Simulation summary

* NdB₃O₆ (space group C2/c), T = 600 K: DFT-r2SCAN median free path of the heat carriers 2.6 nm, median velocity of the phonons responsible for heat conduction 3.5 km/s, κ-weighted median phonon relaxation time 1.4 ps
* CuScHfSe₄ (space group Imma), valence-band holes: HSE06+SOC Seebeck coefficient (1e+18 cm⁻³ doping, 600 K) 459 μV K⁻¹, Seebeck coefficient (1e+19 cm⁻³ doping, 600 K) 335 μV K⁻¹, Seebeck coefficient (1e+20 cm⁻³ doping, 600 K) 164 μV K⁻¹, Seebeck coefficient (1e+21 cm⁻³ doping, 600 K) 60 μV K⁻¹
* Sb₂S₃ (space group P2₁/c), T = 600 K: r2SCAN+rVV10 50% thermal conductivity accumulation frequency 36 1/cm, 90% thermal conductivity accumulation frequency 95 1/cm
* Sr2LaCu2GaO7 (space group Ima2): r2SCAN and HSE06 stiffness coefficient c44 62.2 GPa, stiffness coefficient c55 51.2 GPa, stiffness coefficient c66 56.5 GPa